DFT results

crystal  space group  method  bulk modulus B_0 [GPa]
Cr2GaN  P63/mmc  r2SCAN  152